First-principles data

- 2H-AlGaN2 layer (20 µm, 2.4e16 cm⁻³ doping): DFT (PBEsol) formation energy relative to the binaries 7.9 meV per atom
- 2H-BN drift region with a thickness of 30 µm and a doping level of 2 × 10¹⁵ cm⁻³: DFT (PBEsol) formation energy relative to the binaries 16.4 meV per atom
- 20 µm of 2H-GaN, doped to 2e15 cm⁻³: DFT (PBEsol) formation energy relative to the binaries 0.0 meV per atom